Calculated properties

When MnCuGa (P-62m, No. 189) is calculated with PET-OMat-S (machine-learned potential), the bulk modulus is 100 GPa.
We ran DFT-PBEsol on the (100) AuIn8 surface (I4/mmm, No. 139) (19.6 Å thin film) and found that its density of states N(E) averaged over approximately E_F ± 0.2 eV is 0.397 states/eV per atom.
When Li3CoO (R-3m) is calculated with DFT-PBEsol, the volume per atom is 11 Å3/atom.
When TaV3Ga2C2 (P3m1, No. 156) is calculated with PET-OMat-S (machine-learned potential), the VRH shear modulus G is 115.6 GPa, the Young's modulus E in the Hill approximation is 282.3 GPa, the C11 is 302.7 GPa, the C12 is 85.85 GPa, the C13 is 112.1 GPa and the C33 is 292.4 GPa.
We ran TM on Y5HfP6 (C2/m, No. 12) and found that its density of states N(E) averaged over approximately E_F ± 0.4 eV is 0.170 states/eV per atom.
We ran DFT-PBEsol on a neutral O(i) center in ordered BaIn0.5Ga3.5 (P-4m2, No. 115) (30-atom cell, μ_i = μ_i(pure element)) and found that its E_form is -2.7 eV.
When VWSn (I4/mmm, No. 139) is calculated with WC, the density of states N(E) averaged over approximately E_F ± 0.2 eV is 0.941 states/eV per atom.
We ran DFT-PBEsol on a Ca(Mg) center (site 4 of 4) in ordered Mg0.875Zn0.125O (P4/mmm, No. 123) (substitution level 1/28) and found that its calculated largest energy gap near the Fermi level is 2.939 eV and its calculated energy gap between occupied and unoccupied states is 2.939 eV.
When a neutral Ti(W) center (site 1 of 2) in TiWN2 (P3m1, No. 156) (32 atoms per supercell) is calculated with OFR2, the density of states N(E) averaged over approximately E_F ± 0.4 eV is 0.542 states/eV per atom.
When the (001) surface of TaRh2 (Cmcm) (9.7 Å film) is calculated with PBEsol+DMFT, the maximum long-time d-shell magnetic moment in the paramagnetic phase is 0.067 μB, the maximum instantaneous local moment of a d shell is 1.259 μB and the quasiparticle mass renormalization is 1.084.
When ZrTi4Ir (C2/m, No. 12) is calculated with HISS, the density of states N(E) averaged over approximately E_F ± 0.4 eV is 0.536 states/eV per atom.
When the (010) CaMg2Rh surface (Pnma, No. 62) (3.9 Å thin film) is calculated with r²SCAN+SOC, the density of states N(E) averaged over approximately E_F ± 0.2 eV is 0.454 states/eV per atom.